Calculated properties

| Formula | Space group | System | observed | Functional | Remark | Result |
|---|---|---|---|---|---|---|
| D022 GaMn$_3$ | I4/mmm | - | saturation moment per atom = 0.26 μB (D022) | PBE | - | net magnetic moment 0.4 μB per atom |
| CdPb3SeTe3 | P4/mmm | - | - | LDA | doubtful: it includes the strain energy of another functional's geometry | formation energy -0.3 eV per atom |
| Zr$_2$PbBaO$_6$ | Pmm2 | - | - | rSCAN | - | mean electron effective mass 0.68 electron masses |
| TaSiCSn | P3m1 | - | - | rVV10 | - | density 8.245 g/cm³; mean distance to the nearest neighbour 2.247 Å; lattice constant a 3.175 Å; lattice constant c 23.52 Å; mean distance from the Ta site to its first shell of neighbours 2.954 Å |
| Ga$_2$InN$_3$ | Cm | uniaxial [010] strain of -3% | - | PBEsol | doubtful | hole mass (harmonic mean over directions) 0.221 m_e |
| cubic CsO$_4$Cl | - | uniaxial [110] strain of +1% | unstrained CsO4Cl (phase not stated): density = 3.327 g/cm³ (277 K, orthorhombic) | PBE | - | density 2.910 g/cm³; mean distance to the nearest neighbour 1.790 Å; shortest distance from Cl to its first shell of neighbours 1.466 Å; longest distance from Cl to its first shell of neighbours 1.467 Å |
| Al$_4$Sb$_3$As | P-43m | - | - | PBE | - | calculated band gap 0.7 eV |
| Cu$_3$Ge | Pm-3m | - | - | WC | - | density of states within about 0.2 eV of the Fermi level 0.331 states/eV per atom; mean Fermi velocity 9.533 10⁵ m/s |
| Pd$_2$ThGe$_2$ | I4/mmm | - | - | LDA | - | formation energy -0.9 eV per atom |
| InGaSe2 | P4/ncc | - | - | HSEsol | - | calculated band gap 0.0 eV |
| CoFe$_3$LaB | P6/mmm | - | - | PBE | - | volume 14 Å³ per atom |
| SnPbAs$_2$ | P-6m2 | - | - | PET-MAD-S 1.6 (machine-learned potential) | - | formation energy 0.1 eV per atom |